Calculated properties

We ran PBEsol on zinc indium selenide (ZnIn2Se4) (Aem2, no. 39) and found that its electron effective mass m* is 0.09 m₀.
When HfMn3Fe3SiGe5 (P2) (+1.6% biaxial strain in the (100) plane, other dimensions held) is calculated with MACE-MPA-0 (machine-learned potential), the ΔE vs. the undeformed cell is 6.785 meV per atom and the direction-averaged in-plane stress σ_ip (positive for tension) is 4.732 GPa.
We ran PBE on Bi3SbPO4Cl (Cm, no. 8) (+1.2% (001) biaxial strain) and found that its V/N is 19.5 Å^3/atom.
When dyscrasite (Ag3Sb) (Pmm2, no. 25) (+1.6% uniaxial deformation along [100]) is calculated with r2SCAN, the DOS within ~0.2 eV of E_F is 0.275 states/eV per atom, the average Fermi velocity is 9.166 10⁵ m/s, the ΔE vs. the undeformed cell is 0.782 meV per atom and the axial stress under uniaxial loading (tensile positive) is 0.675 GPa.
When In2GaAlSb4 (R3m, no. 160) is calculated with LDA, the bulk elastic modulus is 50 GPa.
When Tl2HgBiF6 (Fm-3m, no. 225) is calculated with revTPSS, the density of states at the Fermi level is 0.274 states/eV per atom.
We ran HSE06 on AlSi2TaO8 (I-4m2, no. 119) (keeping the ScSi2TaO8 lattice) and found that its calculated energy gap is 5.16 eV.
We ran PBE on Mg3Al2N4 (C2/c, no. 15) (-3% uniaxial deformation along [001]) and found that its lattice parameter a is 10.03 angstrom, its b-axis lattice constant is 7.375 angstrom, its c-axis length is 5.326 angstrom, its density is 3.085 g cm⁻³, its mean distance to the closest neighbouring atom is 1.975 angstrom and its minimum first-shell distance around Al is 1.860 angstrom. In the lab, unstrained Mg3Al2N4 (hexagonal) shows a density of 3.05 g/cm³.